DFT results

When OH-bearing a-Al₂O₃ + 1.8 HCl(ads)/nm² in a rearranged geometry (1.11 nm² slab cell) is calculated with rev-vdW-DF2//r2SCAN+rVV10 (remark: a rebuilt layer, which a real surface needn't reach; one patch of a glass that a learned potential made), the shift of the vacuum level from the unmodified surface, relative to the potential deep in the slab is 0.68 eV. When monoclinic (P21/c) ZrO2 with La on 6.25% of the cation sites, Gd on 6.25% of the cation sites and compensating vacancies on 3.12% of the O sites (stress-free, one quasi-random Zr28La2Gd2O62 cell) is calculated with HSE06 on r2SCAN+rVV10 geometries (remark: not checked against measurements; the polar phase is strongly distorted), the energy difference from the polar Pca2_1 phase, E − E(Pca2_1) is -23.6 meV per formula unit. When the band of the C-H stretch of CH3 bonded to N (the 3rd highest in wavenumber of 3 such; 3 modes per cell) at the reacting site after the step N-H* + SiMe2(NMe2)2 → N-SiMe(NMe2)2* + CH4 on β-Si₃N₄(0001) (NH₂: 6.0 nm⁻², NH: 6.0 nm⁻²) (1.5 nm² per periodic cell) is calculated with rev-vdW-DF2 (remark: such values missed their lab check in r2SCAN+rVV10; the product may have lower forms), the intensity-weighted band center in the harmonic approximation is 2819 cm⁻¹. We ran ωB97M-V/SMD//B3LYP-D4 with no outer waters on aqueous [GeF4(H2O)2] (octahedral, singlet) and found that its IAO-derived charge on the germanium atom is 1.90 e, its mean IAO charge of the coordinated fluorine atoms is -0.60 e, its average IAO charge per water ligand is 0.26 e and its IAO charge on the most positive H is 0.457 e. When an extra O atom in amorphous Ta4N5 (in one cell, at the highest saddle of the easiest endless path, with nearby atoms Ta 1.99, Ta 2.04, Ta 2.18, Ta 2.34 Å away, without zero-point energy) is calculated with RPBE on rescaled r2SCAN geometries (remark: not checked against measurements; a lower path may have been missed; for H in metallic glasses such barriers are mostly above the measured ones; a learned potential made the glass), the activation energy Qp for permeation from gaseous triplet O₂ on a per-atom basis is -0.38 eV. We ran LAK on r2SCAN geometries on an O atom (bonded to 3 Ga at 1.81 to 1.97 Å) in amorphous gallium-zinc oxide (2:1 Ga:Zn) (quenched structure 2, no defects) (remark: such values missed their lab check; a learned potential made the glass) and found that its ¹⁷O quadrupole coupling constant (C_Q) is 4.29 MHz. We ran RPBE//r2SCAN+rVV10 on the reaction S(g) → S(surface) on S adsorbed on clean Mo(100), coverage 5.1 nm⁻² (0.79 nm² slab cell) (remark: r2SCAN+rVV10 missed its lab check; r2SCAN+rVV10's magnetism here may be an artefact) and found that its mean energy change of the reaction on going from zero to this coverage is -6.08 eV. When gaseous SiF3I (name: trifluoroiodosilane) is calculated with binary-encounter-Bethe (BEB) theory on Hartree-Fock orbitals with an ωB97M-V threshold (remark: not checked against measurements), the electron-impact TICS at 100 eV is 9.10 Å², the electron-impact TICS at 200 eV is 7.58 Å², the electron-impact TICS at 500 eV is 4.68 Å² and the electron-impact TICS at 1000 eV is 2.90 Å². We ran PBE0-D3(BJ)//ωB97X-D3(BJ) on the gas-phase dissociative electron attachment e⁻ + Mg(NH2)(OiPr) → Mg(NH2) + OiPr⁻ (remark: not checked against measurements) and found that its thermodynamic threshold (T = 0 K) is 2.26 eV. We ran r2SCAN+rVV10 on benzotriazole adsorbed on bare W(110) (molecular adsorption, coverage 0.88 nm⁻²) and found that its shortest adsorbate–surface C–W distance is 2.20 Å, its shortest adsorbate–surface N–W distance is 2.17 Å, its shortest adsorbate–surface H–W distance is 2.22 Å, its largest Δr(N–N) upon adsorption is 0.173 Å, its largest Δr(C–C) upon adsorption is 0.093 Å and its largest adsorption-induced change in C-N bond length is 0.084 Å. We ran ωB97M-V//ωB97X-D3(BJ) on gaseous Nb(NtBu)Br2 (name: dibromo(tert-butylimido)niobium) and found that its Nb 4d weight in the hole orbital created by vertical ionization is 74 %, its Nb 5s weight in the hole orbital created by vertical ionization is 18 %, its fraction of the vertically ionized orbital outside the occupied free-atom shells is 4 % and its r_rms (ionized orbital, vertical ionization) is 1.4 Å. When the reaction CuO(Cp)* → Cu(Cp)* + O* on Cu(111) is calculated with harmonic transition-state theory on r2SCAN+rVV10//rev-vdW-DF2 (remark: the same calculation in rev-vdW-DF2 missed its lab check on barriers; the saddle has no imaginary mode on a rigid slab), the log10(kf/s⁻¹) at 200 °C is 8.5, the log10(kf/s⁻¹) at 300 °C is 9.1, the log10(kf/s⁻¹) at 400 °C is 9.6 and the log10 of the reverse rate coefficient in s⁻¹ per surface site at 300 °C, for unit coverages of the reacting species is 10.1. When Sb-doped wurtzite GaN with Sb on 8.33% of cation sites (fully relaxed, single Ga₄₄Sb₄N₄₈ SQS, single domain) is calculated with HSE (remark: not checked against measurements), the piezoelectric coefficient e33 is 0.21 C m⁻², the piezoelectric coefficient e31 is -0.05 C m⁻², the piezoelectric coefficient e15 is -0.27 C m⁻² and the effective thin-film piezoelectric coefficient e31,f is -0.11 C m⁻². We ran LC-ωPBE-D3(BJ)/SMD//B3LYP-D4 with no outer waters on the aqueous conversion of [Co(C3H6NO2)(H2O)4]⁺ (octahedral, quartet, ligand bound by 1 amine N and 1 carboxyl O) to [Co(C3H6NO2)(H2O)3]⁺ (trigonal bipyramidal, quartet, ligand bound by 1 amine N and 1 carboxyl O) (balanced by liquid water; ligand, in any protonation state: β-alaninate) (remark: not checked against measurements) and found that its ΔG°(25 °C) is 10.9 kJ mol⁻¹. We ran HSE06 on r2SCAN geometries on a Ga atom (bonded to 4 O; 3.94 Å from the defect) at an O vacancy holding two H (charge +2; as one H on metal and a hydroxyl; the missing O was bonded to 3 In and 1 Ga; nearest metals In at 2.2 Å, In at 2.2 Å, In at 2.3 Å, Ga at 2.4 Å and In at 3.1 Å) in a-InGaZnO (In:Ga:Zn = 4:1:1) (remark: such values missed their lab check; a learned potential made the glass) and found that its C_Q(⁷¹Ga) is 13.4 MHz. When an O atom (neighbours Ga at 1.81 Å (which has 3 O), In at 2.09 Å (6 O), In at 2.09 Å (5 O); 2.91 Å from the defect) at an O vacancy (charge +1; the missing O was bonded to 1 In, 1 Ga and 1 Zn; nearest metals Ga at 1.9 Å, In at 2.1 Å, Zn at 2.1 Å, Zn at 3.4 Å and Ga at 3.5 Å) in a-InGaZnO (In:Ga:Zn = 1:2:1) is calculated with HSE06 on r2SCAN geometries (remark: a learned potential made the glass; this form is never the stable one in HSE06), the s-orbital spin population in the atom's PAW sphere is 0.003 electrons and the p component of the local spin magnetization in the PAW sphere is 0.033 electrons.